Computed values

According to rev-vdW-DF2, Bi2O2Te (bismuth oxytelluride) (space group #160) (at 6 GPa) has a volume change of -9.470 %.

At the PBEsol level, ordered Si0.5Ge0.5 (space group #156) (at 4 GPa) shows a volume change of -4.324 %.

At the PBE+D3(BJ) level, CdI2-type titanium(IV) telluride (at 1 GPa) shows a volume change of -2.208 %.

According to PBEsol, Zn2PI (space group #160) (at 1.5 GPa) has a volume change of -4.369 %.

According to PBE, CuNi (space group #187) (at 5 GPa) has a volume change of -2.727 %.

According to PBEsol, MgZn2O3 (space group #156) (at 16 GPa) has a volume change of -9.065 %.

At the PBE level, Os2CdZn4Ga (space group #166) (at 16 GPa) shows a volume change of -8.776 %.

At the PBEsol level, La2RuAlO6 (space group #123) (at 3 GPa) shows a volume change of -1.371 %.

According to PBE, ZrTiO4 (space group P-4m2) (at 4 GPa) has a volume change of -2.558 %.

At the PBE level, SrAl2ZrO6 (space group #155) (at 12 GPa) shows a volume change of -5.965 %.

At the PBEsol level, CaPbTi2O6 (space group #123) (at 8 GPa) shows a volume change of -3.789 %.

According to PBE, GaBAs2 (space group R3m) (at 3 GPa) has a volume change of -3.295 %.